Computed values

## BiBa2SbO6 in R-3, rhombohedral
AFQMC on cohesion (with the RPA's size correction) results
AFQMC cohesive energy: 4.83 eV per atom
proportion of the cohesion energy arising from correlation effects: 49 %

## kesterite CZGS
AFQMC on cohesion (with the RPA's size correction) results
AFQMC cohesive energy: 3.70 eV per atom
proportion of the cohesion energy arising from correlation effects: 47 %

## Cu2SrS2 in I41/amd, tetragonal
AFQMC on cohesion (with the RPA's size correction) results
AFQMC cohesive energy: 4.11 eV per atom
proportion of the cohesion energy arising from correlation effects: 40 %

## NaBrO3 (sodium bromate) in R3c, rhombohedral
AFQMC on cohesion (with the RPA's size correction) results
AFQMC cohesive energy: 2.76 eV per atom
proportion of the cohesion energy arising from correlation effects: 77 %